Calculated properties

With r2SCAN, we obtain for a (1 1 0)-oriented Mg5ZnO6 surface in P-4m2, No. 115 (11.9 Å film) an electron affinity (EA) of 2.9 eV.
Calculations on SrCa2Ir in Cmcm, No. 63 with PBEsol yield a mean density of states in a window of roughly ±0.4 eV centred on E_F of 0.513 states/eV per atom.
Calculations on Se_{O} in antiperovskite rubidium auride oxide (1 in 7) with SevenNet-0 (machine-learned potential) yield a substitutional energy of 0.8 eV.
With r2SCAN, we obtain for Hg substituting for Au in RbAuSe in Cmcm (1 in 8) a net spin magnetic moment per cell of 1 μ_B and a max. atomic spin moment m_s of 0.215 μ_B.
With BLYP, we obtain for a (0 1 0)-oriented RhSbO4 surface in P21/c, No. 14 (9.2 Å film) an IP of 5.8 eV.
Calculations on neutral Va_{W} in B2 W0.5Mo0.5 (32-atom cell) with r2SCAN+SOC yield a mean density of states in a window of roughly ±0.4 eV centred on E_F of 0.515 states/eV per atom.
Calculations on a (11-20)-oriented Sc5C surface in R-3m, No. 166 (6.5 Å film) with MACE-MPA-0 (machine-learned potential) yield an E_surf of 1.3 J/m^2.
Calculations on Ba3In2As4 in C2/m, No. 12 with SG4 yield a mean density of states in a window of roughly ±0.4 eV centred on E_F of 0.112 states/eV per atom.
With PET-OMat-S (machine-learned potential), we obtain for neutral Va_{Cd} (site 2 of 2) in Cd2Zn4SeTe5 in P3m1, No. 156 (36-atom cell, from the pure elements) a formation enthalpy of 1.6 eV.
Calculations on a neutral O vacancy (site 4 of 4) in BaPbSn2O6 in Pmm2 (40-atom cell) with r2SCAN yield an average outward displacement of the defect's nearest neighbors of -0.075 angstrom and a maximum atomic displacement in the host lattice of 0.075 angstrom.
Calculations on Sr6Zn5Al in P2/m, No. 10 with PBEsol yield a mean density of states in a window of roughly ±0.4 eV centred on E_F of 0.675 states/eV per atom.
Calculations on Zn3Hg3Se4Te2 in Cm, No. 8 with Stillinger-Weber (force field) yield a polycrystalline transverse sound velocity of 1.823 km/s and a θ_D from elastic constants of 202.3 K.
With PBEsol, we obtain for hexagonal uranium(V,VI) oxide a net magnetization of 0.2 μB per atom.
Calculations on neutral Va_{Ca} (site 2 of 4) in Ca6RhPt in Amm2, No. 38 (24-atom cell, from the pure elements) with PBEsol yield a formation enthalpy of 1.8 eV.
Calculations on La3CoAl3Sn2 in P31m with r2SCAN yield a cell parameter a of 7.496 angstrom and a cell parameter along the c axis of 4.504 angstrom.
With PBEsol, we obtain for Mg5CdSSe5 in P31m, No. 157 a hole effective mass m_h* harmonically averaged over directions of 0.500 m0, a shear modulus (VRH average) of 14.96 GPa, a modulus of elasticity (Hill average) of 40.82 GPa, an elastic stiffness constant C11 of 71.64 GPa, an elastic stiffness constant C12 of 42.69 GPa and an elastic stiffness constant C13 of 37.07 GPa.
With HISS, we obtain for a (1 1 0)-oriented V3W5 surface in P4/mmm, No. 123 (8.7 Å film) an E_vac − E_F of 5.0 eV.
Calculations on Ge2Bi2Te5 in R3m, No. 160 with r2SCAN+rVV10 yield a theoretical largest gap near E_F of 0.355 eV and a theoretical electronic gap between occupied and empty levels of 0.355 eV.
Calculations on SrIrZn2 in P63/mmc, No. 194 with MGGAC yield a mean density of states in a window of roughly ±0.2 eV centred on E_F of 0.513 states/eV per atom.
With r2SCAN, we obtain for Mg_{Al} in In3GaAl2N6 in C2, No. 5 (1 in 8) a cell parameter a of 10.45 angstrom, a b-axis length of 4.707 angstrom, a cell parameter along the c axis of 6.694 angstrom, a doped-site bond distance d_avg, averaged over the 4 nearest neighbours of 2.073 angstrom and a relative change in volume per atom of 0.988 %.
With HSE06, we obtain for a (1 1 0)-oriented PtSbAs surface in P21/c, No. 14 (8.8 Å film) (remark: doubtful: it includes the strain energy of another functional's geometry) an E_surf of 1.3 J/m^2.
With rev-vdW-DF2, we obtain for a sheet of TiSn2S6 in P-31m (1 layer) a cleavage energy of 0.3 J/m^2.
Calculations on a (0 1 0)-oriented Sc6As2S surface in C2/m, No. 12 (7.4 Å film) with PBEsol yield a mean density of states in a window of roughly ±0.2 eV centred on E_F of 1.228 states/eV per atom.
With r2SCAN, we obtain for CaLa2SbN in P4/mmm, No. 123 a cell parameter a of 5.065 angstrom and a cell parameter along the c axis of 4.913 angstrom.
With r2SCAN, we obtain for the (110) surface of BaTiV2O8 in C2/m (14.1 Å film) (remark: doubtful: the cell isn't fully relaxed) an IP of 5.2 eV.
Calculations on PdAu3 in Pmm2 with LDA yield a mean density of states in a window of roughly ±0.4 eV centred on E_F of 0.382 states/eV per atom.
Calculations on a (1 1 0)-oriented ThSi2-type yttrium disilicide surface (5.5 Å film) with PBEsol yield an E_surf of 1.0 J/m^2.
Calculations on Ag_{Na} in juangodoyite Na2CuC2O6 (1 in 8) with HSE12s (remark: doubtful) yield a theoretical largest gap near E_F of 4.806 eV.
Calculations on a (0 0 1)-oriented Co8Cu surface in I4/mmm, No. 139 (5.2 Å film) with PBEsol yield an E_surf of 2.9 J/m^2.
Calculations on a (1 0 1)-oriented MoCo3Al2 surface in P4/mmm, No. 123 (10.5 Å film) with r2SCAN yield a mean nearest-neighbor separation of 2.414 angstrom, a z_max − z_min of the slab's atomic positions of 9.671 angstrom and a minimum atomic pair distance r_min of 2.364 angstrom.
With SevenNet-0 (machine-learned potential), we obtain for Ti6Al2PN in C2/m a θ_D from elastic constants of 414.9 K.
Calculations on Sc3CoGa3Sn2 in P-62m, No. 189 with MACE-MPA-0 (machine-learned potential) (remark: without LO-TO splitting) yield a highest-frequency Γ mode without LO–TO splitting of 215 cm^-1.